DFT results

With r2SCAN meta-GGA, we obtain for the (100) Cd2OSe surface (No. 62) (15.0 Å film) a mean nearest-neighbour distance of 2.273 angstrom, a film thickness t from the outermost nuclear positions of 12.34 angstrom and a minimum distance between any two atoms of 2.083 angstrom.
With GAM, we obtain for Ca replacing Ta (12-fold site) in Ta3B2 (No. 127) (1 in 18) a D(E) averaged from about 0.4 eV below to about 0.4 eV above EF of 0.361 states/eV per atom.